Simulation summary

| compound | symmetry | system | functional | remark | overall reaction energy, normalized per atom removed [eV] |
|---|---|---|---|---|---|
| AlF3/α-AlF3(01-12) with one AlF3 unit added | - | reaction Al* + 3 F* + 2 HBr(g) → AlFBr2(g) + 2 HF(g) at the added Al atom (originally bonded to 5 F), 1.92 nm² cell | RPBE//r2SCAN+rVV10 | r2SCAN+rVV10 missed its lab check on which materials etch | 2.20 |
| surface-fluorinated bixbyite In2O3(111) (F coverage: 3.4 atoms/nm²) | - | reaction In* + 3 F* + 2 Hhfac(g) → In vacancy + InF(hfac)2(g) + 2 HF(g) at a top In atom (originally bonded to 3 O and 3 F), 1.78 nm² cell | r2SCAN+rVV10 | this method missed its lab check on which materials etch | 5.29 |
| bulk LiF | Fm-3m | etch reaction LiF(s) + NH3(g) → LiF(NH3)(g) | ωB97M-V//r2SCAN+rVV10 | only r2SCAN+rVV10 has a lab check's verdict | 2.06 |
| clean MgO(100) slab | - | reaction Mg* + 2 H(Me2amd)(g) → Mg vacancy holding 2 H + Mg(Me2amd)2(g) (Me2amd = N,N'-dimethylacetamidinate) at a top Mg atom (originally bonded to 5 O), 1.41 nm² cell | r2SCAN+rVV10 | this method missed its lab check on which materials etch | 1.64 |
| amorphous HfO2 with 6.7×10¹⁴ F atoms/cm² | - | reaction Hf* + 4 F* + Sn(acac)2(g) → Hf vacancy + HfF3(acac)(g) + SnF(acac)(g) at a top Hf atom (originally bonded to 5 F and 1 O), 1.19 nm² cell | rev-vdW-DF2//r2SCAN+rVV10 | r2SCAN+rVV10 missed its lab check on which materials etch; one patch of a glass that a learned potential made; the surface is metastable, as it has a lower form | 2.97 |
| fluorine-passivated β-Ga2O3(010) with 11.6 fluorine atoms per nm² | - | reaction Ga* + 3 F* + 3 CH3OH(g) → Ga vacancy + Ga(OCH3)3(g) + 3 HF(g) at a top Ga atom (originally bonded to 3 F and 2 O), 1.37 nm² cell | HSE06-D3(BJ)//r2SCAN+rVV10 | r2SCAN+rVV10 missed its lab check on which materials etch; the surface is metastable, as it has a lower form | 5.13 |
| bulk NiCl2 | R-3m | etch reaction NiCl2(s) + THF(g) → NiCl2(THF)(g) | HSE06-D3(BJ)//r2SCAN+rVV10 | only r2SCAN+rVV10 has a lab check's verdict | 1.55 |
| GaF3(01-12) with one added GaF3 unit | - | reaction Ga* + 3 F* + 2 SiCl4(g) → GaFCl2(g) + 2 SiFCl3(g) at the added Ga atom (originally bonded to 6 F), 2.01 nm² cell | ωB97M-V//r2SCAN+rVV10 | r2SCAN+rVV10 missed its lab check on which materials etch | 0.94 |
| LaF3(0001) slab | - | reaction La* + 3 F* + 2 NH3(g) → La vacancy + LaF3(NH3)2(g) at a top La atom (originally bonded to 9 F), 1.33 nm² cell | RPBE//r2SCAN+rVV10 | not checked against measurements | 1.72 |
| amorphous-phase AlOF | - | reaction Al* + 3 F* + PMe3(g) → Al vacancy + AlF3(PMe3)(g) at a top Al atom (originally bonded to 4 F and 2 O), in a rebuilt form of the surface, 1.39 nm² cell | r2SCAN+rVV10 | not checked against measurements; one site of one small amorphous model | 3.91 |
| HfF4(100) slab | - | reaction Hf* + 4 F* + 4 Al(CH3)3(g) → Hf vacancy + Hf(CH3)4(g) + 4 AlF(CH3)2(g) at a top Hf atom (originally bonded to 6 F), 1.52 nm² cell | ωB97M-V//r2SCAN+rVV10 | r2SCAN+rVV10 missed its lab check on which materials etch | 4.80 |
| fluorine-passivated α-Al2O3(0001) with 15.3 fluorine atoms per nm² | - | reaction Al* + 3 F* + 2 NMe3(g) → Al vacancy + AlF3(NMe3)2(g) at a top Al atom (originally bonded to 3 O and 3 F), 1.37 nm² cell | r2SCAN+rVV10 | not checked against measurements | 1.64 |
| SrF2(111) slab | - | reaction Sr* + 2 F* + Al(CH3)3(g) → Sr vacancy + SrF(CH3)(g) + AlF(CH3)2(g) at a top Sr atom (originally bonded to 7 F), 1.29 nm² cell | r2SCAN+rVV10 | this method missed its lab check on which materials etch | 7.43 |
| CuCl2(s) | C2/m | etch reaction CuCl2(s) + N2H4(g) → CuCl2(N2H4)(g) | r2SCAN+rVV10 | - | 0.48 |
| (10-10) surface of fluorinated wurtzite-type ZnO, 11.9 F atoms/nm² | - | reaction Zn* + 2 F* + 2 Htfac(g) → Zn vacancy + Zn(tfac)2(g) + 2 HF(g) (tfac = trifluoroacetylacetonate) at a top Zn atom (originally bonded to 4 F and 1 O), 1.34 nm² cell | HSE06-D3(BJ)//r2SCAN+rVV10 | r2SCAN+rVV10 missed its lab check on which materials etch; the surface is metastable, as it has a lower form | 1.43 |
| YF3(s) | Pnma | etch reaction YF3(s) + Hacac(g) → YF2(acac)(g) + HF(g) | RPBE//r2SCAN+rVV10 | only r2SCAN+rVV10 has a lab check's verdict | 2.01 |
| fluorinated m-HfO2(-111) with 18.3 F/nm² | - | reaction Hf* + 4 F* + 3 Hacac(g) → Hf vacancy + HfF(acac)3(g) + 3 HF(g) at a top Hf atom (originally bonded to already come out onto the surface, 6.3 Å from its site, and has 6 F), in a rebuilt form of the surface, 1.31 nm² cell | RPBE//r2SCAN+rVV10 | r2SCAN+rVV10 missed its lab check on which materials etch; the surface has many rebuilt forms, and lower ones may exist; the surface is metastable, as it has a lower form | 2.02 |
| MgCl2(10-14) | - | reaction Mg* + 2 Cl* + HI(g) → Mg vacancy + MgClI(g) + HCl(g) at a top Mg atom (originally bonded to 5 Cl), 1.56 nm² cell | r2SCAN+rVV10 | this method missed its lab check on which materials etch | 3.31 |
| bulk Y2O3 | Ia-3 | etch reaction 1/2 Y2O3(s) + 3 HCl(g) + 2 CO(g) → YCl3(CO)2(g) + 1.5 H2O(g) | RPBE//r2SCAN+rVV10 | only r2SCAN+rVV10 has a lab check's verdict | -0.63 |
| HfF4(100) carrying one additional HfF4 formula unit | - | reaction Hf* + 4 F* + HCl(g) → HfF3Cl(g) + HF(g) at the added Hf atom (originally bonded to 6 F), 1.52 nm² cell | ωB97M-V//r2SCAN+rVV10 | r2SCAN+rVV10 missed its lab check on which materials etch | 2.34 |
| (-111)-oriented β-ZrF4 surface | - | reaction Zr* + 4 F* + HI(g) → Zr vacancy + ZrF3I(g) + HF(g) at a top Zr atom (originally bonded to 6 F), 1.80 nm² cell | HSE06-D3(BJ)//r2SCAN+rVV10 | r2SCAN+rVV10 missed its lab check on which materials etch | 2.65 |
| bulk SnO2 | P42/mnm | etch reaction SnO2(s) + 4 Hacac(g) → Sn(acac)4(g) + 2 H2O(g) | r2SCAN+rVV10 | - | 1.11 |
| InF3(01-12) | - | reaction In* + 3 F* + 3 Hhfac(g) → In vacancy + In(hfac)3(g) + 3 HF(g) at a top In atom (originally bonded to 6 F), 1.17 nm² cell | RPBE//r2SCAN+rVV10 | r2SCAN+rVV10 missed its lab check on which materials etch | 2.46 |
| ZnF2(110) slab | - | reaction Zn* + 2 F* + 2 CO(g) → Zn vacancy + ZnF2(CO)2(g) at a top Zn atom (originally bonded to 5 F), 1.65 nm² cell | HSE06-D3(BJ)//r2SCAN+rVV10 | not checked against measurements | 3.16 |
| ZnCl2(s) | Pna21 | etch reaction ZnCl2(s) + PMe3(g) → ZnCl2(PMe3)(g) | r2SCAN+rVV10 | - | 0.44 |
| CoCl2(10-14) slab | - | reaction Co* + 2 Cl* + CH3OH(g) → Co vacancy + CoCl(OCH3)(g) + HCl(g) at a top Co atom (originally bonded to 5 Cl), 1.49 nm² cell | RPBE//r2SCAN+rVV10 | r2SCAN+rVV10 missed its lab check on which materials etch | 1.48 |
| MgF2(s) | P42/mnm | etch reaction MgF2(s) + 2 NH3(g) → MgF2(NH3)2(g) | ωB97M-V//r2SCAN+rVV10 | only r2SCAN+rVV10 has a lab check's verdict | 1.97 |
| fluorinated monoclinic ZrO2(-111), with 18.0 F per nm² | - | reaction Zr* + 4 F* + HNMe2(g) → Zr vacancy + ZrF3(NMe2)(g) + HF(g) at a top Zr atom (originally bonded to already come out onto the surface, 6.4 Å from its site, and has 6 F), in a rebuilt form of the surface, 1.33 nm² cell | HSE06-D3(BJ)//r2SCAN+rVV10 | r2SCAN+rVV10 missed its lab check on which materials etch; the surface has many rebuilt forms, and lower ones may exist; the surface is metastable, as it has a lower form | 3.52 |
| SnF4(001) slab | - | reaction Sn* + 4 F* + HNMe2(g) → Sn vacancy + SnF3(NMe2)(g) + HF(g) at a top Sn atom (originally bonded to 6 F), 1.65 nm² cell | rev-vdW-DF2//r2SCAN+rVV10 | r2SCAN+rVV10 missed its lab check on which materials etch | 3.53 |
| AgCl(100) slab | - | reaction Ag* + Cl* + Hacac(g) → Ag vacancy + Ag(acac)(g) + HCl(g) at a top Ag atom (originally bonded to 4 Cl), 1.81 nm² cell | ωB97M-V//r2SCAN+rVV10 | r2SCAN+rVV10 missed its lab check on which materials etch; the whole slab distorted, so it may not be the real surface | 3.79 |